First-principles data

Task: estimate the PET-OMAD-S (machine-learned potential) result for MgCdZn2Te3Se in Cm.
Answer: shear modulus (Hill average) 17.44 GPa, Young's modulus (Hill average) 46.31 GPa, highest zone-centre vibration of the computed cell 279.4 cm⁻¹, energy of mixing from MgCdZn2Te4 and MgCdZn2Se4 in the I-42m structure 8.845 meV/atom, Poisson's ratio (Hill average) 0.328 and longitudinal speed of sound in a polycrystal 3.621 km/s

Task: estimate the DFT-r2SCAN result for NbCr2C2 in R-3m (uniaxially strained by -0.75% along [1-100]).
Answer: lattice constant a 2.955 Å, lattice constant c 20.63 Å, density 7.020 g/cm³, mean distance to the nearest neighbour 2.003 Å, shortest distance from Cr to its first shell of neighbours 1.948 Å and longest distance from Cr to its first shell of neighbours 1.951 Å